Calculated properties

We ran r2SCAN+rVV10 on the band of the O-H stretch of weakly hydrogen-bonded OH bonded to Si (the higher in wavenumber of 2 such; one mode per cell) at the reacting site after the step O-SiMe3* + ZnEt2 → O-ZnEt* + SiMe3Et (earlier: SiMe3(NMe2) binds at O-H and loses NMe2 as HNMe2) on α-cristobalite SiO₂(101) with a single-silanol density of 4.9 nm⁻² (cell area 1.6 nm²) (remark: such values missed their lab check in r2SCAN+rVV10; the product may have lower forms; rough for a hydrogen-bonded group) and found that its Morse estimate of the anharmonic vibrational wave number is 3545 cm^-1.